Hf2CoNiSi2 (R3m, No. 160), ε_[0001] = -0.5%, uniaxial / PBEsol / average strain perpendicular to the loading direction: 0.177 %
CsP4F13 (I-4, No. 82) / PBEsol / ρ_calc: 2.592 g cm⁻³ / mean nearest-neighbour (NN) spacing: 1.738 Å / ⟨d⟩ from the P site to its 3 NNs: 1.609 Å
ordered Si0.75Sn0.25 (Fm-3m, No. 225) / PW91 / mean density of states in a window of roughly ±0.2 eV centred on E_F: 0.545 states/eV per atom / average v_F: 12.47 10⁵ m/s
W6PdZn (P4/mmm, No. 123), ε_[110] = -2.4%, uniaxial / PBE / a-axis length: 3.955 Å / c lattice constant: 7.971 Å / ρ_calc: 16.98 g cm⁻³ / mean nearest-neighbour (NN) spacing: 2.780 Å / shortest Zn nearest-neighbour distance: 2.780 Å / distance from zinc to the furthest atom in its first coordination sphere: 2.813 Å